Simulation summary

[HSE06 on r²SCAN geometries] amorphous InGaZnO4, Ga atom (neighbours O at 1.84, 1.84 and 1.94 Å; H at 1.54 Å; nearest metal Ga at 3.04 Å; 1.54 Å from the defect) at an O vacancy holding two H (charge 0; as two H on metals; the missing O was bonded to 2 In and 1 Ga; nearest metals In at 2.0 Å, Ga at 2.0 Å, In at 2.9 Å, Ga at 3.6 Å and Ga at 3.9 Å) (remark: such values missed their lab check; a learned potential made the glass; includes a lasting rearrangement of the glass): quadrupole coupling C_Q of ⁷¹Ga = -26.5 MHz, field-gradient asymmetry η = 0.54